First-principles data

Formula	Symmetry	Functional	Result
monoclinic BaAg2SiSe2S2	C2	r2SCAN+rVV10	elastic stiffness C46 -4.9 GPa
Ba3Lu2UO9	P-3m1	DFT (r2SCAN)	Ba 5p orbital occupancy per atom 5.9; Ba 5p-band center vs. VBM (occupied states) -11.48 eV; Lu 5d orbital occupancy per atom 1.4; Lu 5d-band center vs. VBM (occupied states) -2.51 eV; Lu 4f orbital occupancy per atom 14; Lu 4f-band center vs. VBM (occupied states) -1.38 eV